We ran r²SCAN with hybrid band edges on an a-B0.6Hf0.4O1.03N0.44 gate dielectric on 4H-SiC (remark: a learned potential made the glass; this method failed a lab check: barrier for electrons) and found that its conduction-band offset ΔE_c (B0.6Hf0.4O1.03N0.44 relative to 4H-SiC) is 1.254 eV. When an a-SiO2 gate dielectric on single-layer MoSe2 is calculated with r²SCAN with hybrid band edges (remark: a learned potential made the glass; this method failed its lab check), the conduction-band offset ΔE_c (SiO2 relative to MoSe2) is 2.785 eV and the valence-band offset ΔE_v (hole barrier) is 5.245 eV. When TiSi (210) [Pnma] on top of BeSiN2 (010) [Pna2_1] is calculated with r²SCAN+rVV10 with HSE06 band edges (remark: this method failed a lab check: a barrier's change between two metals on one substrate), the n-type barrier height is 3.45 eV and the p-type barrier height is 3.05 eV. We ran r2SCAN on chlorine interstitial at the NiSi(101)/Si(111) interface (1.95 × 10¹⁴ atoms per square centimeter) (remark: another sort of site lies lower; a lone dopant may differ; an idealized interface; this method failed its lab check) and found that its Schottky barrier height for electrons, φ_Bn is 0.60 eV and its Schottky barrier height to p-type material, φ_Bp is 0.18 eV. When Os (0001) on Sr2TiO4 (001) (K2NiF4 structure) is calculated with r²SCAN+rVV10 with HSE06 band edges (remark: the interface didn't stay intact), the n-type barrier height is 1.60 eV. We ran r²SCAN with HSE06 band edges on CaSi on a Si (110) substrate, with segregated Li (remark: this method failed its lab check) and found that its n-type barrier height is 0.76 eV and its p-type barrier height is 0.36 eV. When Rh (111) on Li2O (111) (antifluorite structure) is calculated with r²SCAN+rVV10 with HSE06 band edges, the n-type barrier height is 5.02 eV. When Nb4N5 (001) [I4/m] on top of ScN (100) [Fm-3m] is calculated with r²SCAN+rVV10 with HSE06 band edges (remark: this method failed a lab check: a barrier's change between two metals on one substrate), the n-type barrier height is 0.01 eV and the p-type barrier height is 0.92 eV. When NiSb on a ZnO (0001) substrate is calculated with r²SCAN with HSE06 band edges (remark: this method failed its lab check), the n-type barrier height is -0.34 eV and the p-type barrier height is 2.84 eV. When Nb (110) [Im-3m] on top of WS2 (0001) [P6_3/mmc] is calculated with r²SCAN+rVV10 with HSE06 band edges (remark: this method failed a lab check: a barrier's change between two metals on one substrate), the n-type barrier height is 0.63 eV and the p-type barrier height is 0.87 eV. When ThNi2 (0001) [P6/mmm] on top of ZrO2 (101) [P4_2/nmc] is calculated with r²SCAN+rVV10 with HSE06 band edges (remark: this method failed a lab check: a barrier's change between two metals on one substrate), the n-type barrier height is 1.45 eV and the p-type barrier height is 4.24 eV. When the single-layer WSSe (Se side down)/CoSi2 (111) interface is calculated with r²SCAN+rVV10 with HSE06 band edges (remark: this method failed a lab check: a barrier's change between two contacts, against spectra), the n-type barrier height is 1.665 eV and the p-type barrier height is 0.265 eV. When YZn12 on a Si (100) substrate is calculated with r²SCAN with HSE06 band edges (remark: this method failed its lab check), the n-type barrier height is 0.37 eV and the p-type barrier height is 0.75 eV. We ran r²SCAN+rVV10 with HSE06 band edges on YB12 (110) [Fm-3m] on top of ZnSiN2 (010) [Pna2_1] (remark: this method failed a lab check: a barrier's change between two metals on one substrate) and found that its n-type barrier height is 2.14 eV and its p-type barrier height is 2.74 eV. We ran r²SCAN with HSE06 band edges on Ru on a CdSe (000-1) substrate (remark: this method failed a lab check: a barrier's change between two contacts on one III–V crystal; this method failed a lab check: a barrier's change between two nitrides or other such compounds on Si or Ge) and found that its n-type barrier height is 0.25 eV and its p-type barrier height is 1.16 eV. We ran r²SCAN+rVV10 with HSE06 band edges on R-3m PdCoO2(01-15) on P4/nmm LaOF(101) (remark: this method failed a lab check: a barrier's change between two metals on one substrate) and found that its n-type barrier height is 4.67 eV and its p-type barrier height is 1.72 eV.